First-principles data

a-InGaZnO4, O atom (bonded to 3 Ga; 3.00 Å from the defect) at an O vacancy holding two H (charge 0; as two H on metals; the missing O was bonded to 1 In and 2 Ga; nearest metals Ga at 2.0 Å, Ga at 2.0 Å, In at 2.4 Å, Zn at 2.9 Å and Zn at 3.0 Å) / HSE06 on r2SCAN geometries (remark: such values missed their lab check; a learned potential made the glass) / C_Q(¹⁷O) 5.31 MHz